| Formula | Space group | System | Method | Result |
|---|---|---|---|---|
| BaP (barium phosphide) | #189 | lattice parameters set to CaP values | r2SCAN meta-GGA | mean NN distance 2.537 angstrom; mean distance d<sub>avg</sub> of the 6 nearest atoms from the Ba site 2.957 angstrom |
| body-centered cubic gold | - | - | r2SCAN meta-GGA | mean NN distance 2.836 angstrom; unit-cell edge length a 3.275 angstrom; mean distance d<sub>avg</sub> of the 8 nearest atoms from the Au site 2.836 angstrom |
| monoclinic barium bismuth oxide | #12 | (001) in-plane biaxial strain of +2%, no out-of-plane cell relaxation | r2SCAN meta-GGA | mean NN distance 2.284 angstrom; minimum first-shell distance around O 2.148 angstrom; longest O–neighbour distance in the first coordination sphere 2.338 angstrom |
| LuAlTa<sub>2</sub>O<sub>8</sub> (lutetium aluminum tantalum oxide) | #65 | lattice parameters set to ScAlTa<sub>2</sub>O<sub>8</sub> values | HSE06 hybrid DFT | mean NN distance 1.942 angstrom; mean distance d<sub>avg</sub> of the 6 nearest atoms from the Lu site 2.150 angstrom |
| YSH | #187 | (11-20) in-plane biaxial strain of +1.6%, no out-of-plane cell relaxation | r2SCAN meta-GGA | mean NN distance 2.410 angstrom; minimum first-shell distance around S 2.885 angstrom; longest S–neighbour distance in the first coordination sphere 2.909 angstrom |
| trichromium silicide (Cr<sub>3</sub>Si) | #223 | (111) in-plane biaxial strain of -3%, no out-of-plane cell relaxation | r2SCAN meta-GGA | mean NN distance 2.256 angstrom; minimum first-shell distance around Si 2.436 angstrom; longest Si–neighbour distance in the first coordination sphere 2.473 angstrom |
| SnS2 | Fd-3m | -3.6% uniaxial strain along [001], other dimensions held | HSE06 hybrid DFT | mean NN distance 2.530 angstrom; minimum first-shell distance around Sn 2.530 angstrom; longest Sn–neighbour distance in the first coordination sphere 2.564 angstrom |
| Pt<sub>4</sub>Pd<sub>3</sub>In intermetallic | #139 | lattice parameters set to Pt<sub>4</sub>Pd<sub>3</sub>Al values | r2SCAN meta-GGA | mean NN distance 2.734 angstrom; mean distance d<sub>avg</sub> of the 12 nearest atoms from the In site 2.771 angstrom |
| CdH<sub>4</sub>O<sub>2</sub>Br<sub>2</sub> | #12 | lattice parameters set to MgH<sub>4</sub>O<sub>2</sub>Br<sub>2</sub> values | DFT (PBEsol) | mean NN distance 1.378 angstrom; mean distance d<sub>avg</sub> of the 2 nearest atoms from the Cd site 2.195 angstrom |
| In<sub>7</sub>P<sub>2</sub>As<sub>3</sub>Sb<sub>2</sub> | #160 | uniaxially strained by -2.25% along [1-100], zero transverse strain | r2SCAN meta-GGA | mean NN distance 2.617 angstrom; minimum first-shell distance around P 2.555 angstrom; longest P–neighbour distance in the first coordination sphere 2.615 angstrom |
| Lu<sub>2</sub>Zn<sub>2</sub>Al<sub>4</sub>SiGe | #38 | lattice parameters set to La<sub>2</sub>Zn<sub>2</sub>Al<sub>4</sub>SiGe values | DFT (PBEsol) | mean NN distance 2.605 angstrom; mean distance d<sub>avg</sub> of the 16 nearest atoms from the Lu site 3.319 angstrom |
| ZB gallium monoarsenide | - | (110) in-plane biaxial strain of +2%, no out-of-plane cell relaxation | r2SCAN meta-GGA | mean NN distance 2.478 angstrom; minimum first-shell distance around Ga 2.478 angstrom; longest Ga–neighbour distance in the first coordination sphere 2.496 angstrom |